Calculated properties

GW (G0W0@PBE) run on SrLaAlO4 in I4mm finished: calculated smallest direct gap = 5.295 eV
PBE0@PBE run on Bi3SbSeTe5 in Pm, No. 6, -2.4% uniaxial deformation along [100], cell otherwise fixed finished: calculated smallest direct gap = 0.944 eV
DFT-r2SCAN run on GeO in P4/nmm, No. 129 finished: calculated smallest direct gap = 2.198 eV
GW (G0W0@PBE) run on As4Si3 in P-43m, No. 215 finished: calculated smallest direct gap = 0.848 eV